crystal	symmetry	functional	atomic volume [Å³ per atom]
sodium gallium tin sulfide Na$_2$Ga$_2$SnS$_6$	Fdd2, orthorhombic	r²SCAN+rVV10	23.8
iron hafnium oxide FeHfO$_3$	Pnma, orthorhombic	r²SCAN+U	11.5
magnesium titanium oxide Mg$_3$Ti$_2$O$_7$	C2/m, monoclinic	HSEsol	10.2
vanadium manganese germanide VMnGe$_2$	P2$_1$, monoclinic	r2SCAN	14.4